At the BEEF-vdW level, trigonal Cd3ZnS3Te (P3m1) (ε_biax = +3% in the (0001) plane, all other strains zero) shows a lowest Γ-point phonon frequency excluding acoustic modes (imaginary reported as negative) of 12.59 cm⁻¹.
At the PET-OMat-S (machine-learned potential) level, orthorhombic Ti2AgAl3 (Cmmm) shows a lowest Γ-point phonon frequency excluding acoustic modes (imaginary reported as negative) of 99.75 cm⁻¹.
At the LDA level, scheelite-type yttrium orthoarsenate (I41/a) shows a lowest Γ-point phonon frequency excluding acoustic modes (imaginary reported as negative) of 154.3 cm⁻¹, an average ε_∞ of 4.034, a polarization-averaged long-wavelength refractive index of 2.009 and a birefringence Δn (n_e − n_o) of -0.040.
At the PET-OMat-S (machine-learned potential) level, orthorhombic CrCo2 (Immm) shows a lowest Γ-point phonon frequency excluding acoustic modes (imaginary reported as negative) of 162.5 cm⁻¹.
According to r²SCAN, Fr2LuAgBr6 (Fm-3m) (-1.5% uniaxial strain along [110]) has a lowest Γ-point phonon frequency excluding acoustic modes (imaginary reported as negative) of 23.94 cm⁻¹, an average ε_∞ of 3.447 and a polarization-averaged long-wavelength refractive index of 1.857.
According to HSE06, gamma-CsPbI3 (Pnma) (-2.4% uniaxial strain along [100]) has a lowest Γ-point phonon frequency excluding acoustic modes (imaginary reported as negative) of 14.96 cm⁻¹.
According to PET-OMat-S (machine-learned potential), tetragonal HfTa2WO10 (P4mm) has a lowest Γ-point phonon frequency excluding acoustic modes (imaginary reported as negative) of 47.11 cm⁻¹.
At the GGA-PBEsol level, orthorhombic SrCaCdAsSb (Cmc21) (uniaxially strained by -1% along [100]) shows a lowest Γ-point phonon frequency excluding acoustic modes (imaginary reported as negative) of 49.39 cm⁻¹.
According to GGA-PBEsol, orthorhombic NiAu2CuSn2 (Immm) (uniaxially strained by +0.75% along [001]) has a lowest Γ-point phonon frequency excluding acoustic modes (imaginary reported as negative) of 52.91 cm⁻¹.
At the BLYP level, cubic magnesium methanide (Fm-3m) shows a lowest Γ-point phonon frequency excluding acoustic modes (imaginary reported as negative) of 358.4 cm⁻¹, an average ε_∞ of 8.516, a polarization-averaged long-wavelength refractive index of 2.918 and a birefringence Δn (n_e − n_o) of 0.000.
At the r²SCAN level, Ni2Sn (Fd-3m) shows a lowest Γ-point phonon frequency excluding acoustic modes (imaginary reported as negative) of -66.04 cm⁻¹.
At the GGA-PBEsol level, monoclinic LiAg2Al3O6 (C2/m) (in the LiAg2Ga3O6 lattice) shows a lowest Γ-point phonon frequency excluding acoustic modes (imaginary reported as negative) of 103.9 cm⁻¹, an average ε_∞ of 4.612 and a polarization-averaged long-wavelength refractive index of 2.147.
According to GGA-PBEsol, cubic CdRh2In (Fm-3m) has a lowest Γ-point phonon frequency excluding acoustic modes (imaginary reported as negative) of 154.8 cm⁻¹.
At the GGA-PBEsol level, tetragonal Rb2HgGeSe4 (I-42m) shows a lowest Γ-point phonon frequency excluding acoustic modes (imaginary reported as negative) of 36.27 cm⁻¹, an average ε_∞ of 6.138, a polarization-averaged long-wavelength refractive index of 2.478 and a birefringence Δn (n_e − n_o) of 0.482.
At the GFN1-xTB (tight binding) level, orthorhombic WGe5C6 (C222) shows a lowest Γ-point phonon frequency excluding acoustic modes (imaginary reported as negative) of 104.2 cm⁻¹.
At the HSE06 level, InAl3P4 (Pmm2) (on the lattice of InAl3As4) shows a lowest Γ-point phonon frequency excluding acoustic modes (imaginary reported as negative) of 91.31 cm⁻¹.
At the r2SCAN+D3(BJ) level, In2Ga2SSe3 (Pm) (-2% biaxial strain in the (001) plane) shows a lowest Γ-point phonon frequency excluding acoustic modes (imaginary reported as negative) of 48.71 cm⁻¹.
At the GGA-PBEsol level, tetragonal Ta4NbW5 (P4/mmm) shows a lowest Γ-point phonon frequency excluding acoustic modes (imaginary reported as negative) of 42.04 cm⁻¹.
According to GGA-PBEsol, monoclinic Ta10VCr (C2/m) has a lowest Γ-point phonon frequency excluding acoustic modes (imaginary reported as negative) of 85.92 cm⁻¹.
At the PET-OMAD-S (machine-learned potential) level, tetragonal Li2ZnSiS4 (I-42m) shows a lowest Γ-point phonon frequency excluding acoustic modes (imaginary reported as negative) of 105.0 cm⁻¹.
According to PET-OMAD-S (machine-learned potential), CuAgZnGeS4 (I-4) (on the lattice of CuAgZnSnS4) has a lowest Γ-point phonon frequency excluding acoustic modes (imaginary reported as negative) of 64.54 cm⁻¹.
According to PET-MAD-S 1.6 (machine-learned potential), monoclinic indium pyrosilicate (C2/m) (uniaxially strained by -1% along [001]) has a lowest Γ-point phonon frequency excluding acoustic modes (imaginary reported as negative) of 106.2 cm⁻¹.
According to r²SCAN, rhombohedral lithium metaniobate (R3c) (-2% equibiaxial strain in (0001)) has a lowest Γ-point phonon frequency excluding acoustic modes (imaginary reported as negative) of 164.8 cm⁻¹, an average ε_∞ of 4.936, a polarization-averaged long-wavelength refractive index of 2.222 and a birefringence Δn (n_e − n_o) of -0.031. As measured, unstrained LiNbO3 (R3c) has an electronic permittivity of 4.5 (single crystal, at 1060 nm, square of refractive index at 1.06 um), a refractive index of 2.2 (at 1550 nm) and a size of the birefringence of 0.0898 (single crystal, at 650 nm).
At the MACE-MPA-0 (machine-learned potential) level, TaW2Ti2 (I4/mmm) shows a lowest Γ-point phonon frequency excluding acoustic modes (imaginary reported as negative) of 73.52 cm⁻¹.
According to GGA-PBEsol, orthorhombic KSnH (Ama2) (-2% equibiaxial strain in (001)) has a lowest Γ-point phonon frequency excluding acoustic modes (imaginary reported as negative) of 26.91 cm⁻¹.
According to MACE-MPA-0 (machine-learned potential), orthorhombic Cs3TaS2Se2 (Fmm2) (-1% equibiaxial strain in (001)) has a lowest Γ-point phonon frequency excluding acoustic modes (imaginary reported as negative) of 30.89 cm⁻¹.
At the GFN1-xTB (tight binding) level, tetragonal GaAl4As4Bi (I-4m2) shows a lowest Γ-point phonon frequency excluding acoustic modes (imaginary reported as negative) of -31.41 cm⁻¹.
According to vdW-DF2, trigonal Sr2SeI2 (P-3m1) has a lowest Γ-point phonon frequency excluding acoustic modes (imaginary reported as negative) of 42.09 cm⁻¹.
At the PET-OMat-S (machine-learned potential) level, ScZrRuFe (F-43m) (-2.25% biaxial strain in the (001) plane, other dimensions held) shows a lowest Γ-point phonon frequency excluding acoustic modes (imaginary reported as negative) of 184.5 cm⁻¹.
According to HISS+SOC, chalcopyrite copper gallium ditelluride has a lowest Γ-point phonon frequency excluding acoustic modes (imaginary reported as negative) of 60.84 cm⁻¹.
At the r²SCAN level, WSi3C4 (Amm2) shows a lowest Γ-point phonon frequency excluding acoustic modes (imaginary reported as negative) of 142.4 cm⁻¹.
At the GGA-PBEsol level, Li6AsO5I (F-43m) shows a lowest Γ-point phonon frequency excluding acoustic modes (imaginary reported as negative) of 103.7 cm⁻¹, an average ε_∞ of 3.337, a polarization-averaged long-wavelength refractive index of 1.827 and a birefringence Δn (n_e − n_o) of 0.000.